- KCsO (P4/nmm): TASK electron effective mass 0.64 m_0
- Sr4MgTe5 (R-3m): HSE06 electron effective mass 0.37 m_0